DFT results

According to r2SCAN on r2SCAN+rVV10 geometries, the reaction Si-C + CH3OH → Si-OCH3 + H-C of one molecule with one Si-C bond in amorphous SiC:H dielectric whose H atomic fraction is 42% (represented by Si₄₀C₄₄H₆₀) (at one 1.88 Å bond picked as typical, with the attacked Si bonded to 3 C and 1 Si, and the leaving C to 2 H and 2 Si at angles of 101°, 113° and 116° to the bond) (remark: the same calculation in r2SCAN+rVV10 missed its lab check on reaction energies; the glass is a bond-switching model) has a reaction energy relative to the gas-phase molecule and the pristine glass (negative = exothermic) of 0.73 eV.
According to r2SCAN on HSE06 geometries, Os on Ga's site in zinc-blende GaAs (space group F-43m) (charge 0, spin 1/2, about C3v symmetry, nucleus: Os with 4 As at 2.38 to 2.40 Å, part of the defect and with the most spin) (remark: sensitive to the k-mesh) has a Voronoi spin population of the atom of 0.498 electrons.
According to DFT (PBEsol), Nb on Ta's site at the 1/2⟨111⟩ screw dislocation in Ta (space group Im-3m) (Burgers vector 1/2⟨111⟩, line along ⟨111⟩, one defect per 8.5 Å of line) has a Nb nearest-neighbour distance at the dislocation core of 2.77 angstrom, a Löwdin atomic charge of Nb at the dislocation core of 0.05 e, a lowest-energy site to core center distance of 2.9 angstrom and a ΔV/V (Voronoi) of its most favorable site in the clean core of 0.6 %.
At the rev-vdW-DF2 level, a single Os adatom on monolayer MoTe2 (remark: the same calculation in r2SCAN+rVV10 missed its lab check on barriers; the adatom is metastable, as it's lower once it enters or rearranges the surface) shows an activation energy for adatom hopping along the easiest direction of 1.393 eV.